We ran DFT (r2SCAN) on Hf2SbAs in P63/mmc, hexagonal and found that its field gradient Vzz (Hf) is -6.21 ×10²¹ V/m², its field gradient's asymmetry (Hf) is 0.00, its quadrupole coupling size (Hf) is 506 MHz, its highest NQR line (Hf) is 109 MHz, its field gradient Vzz (Sb) is -2.62 ×10²¹ V/m² and its field gradient's asymmetry (Sb) is 0.00.